First-principles data

When the MnSrF6 (11-20) surface (R-3m) (3.6 Å thick) is calculated with HISS, the ionisation energy is 11.55 eV.
We ran DFT (PBEsol) on the (10-11) surface plane of YScO3 (yttrium scandate) (R-3) (18.2 Å thick) and found that its ionisation energy is 4.69 eV.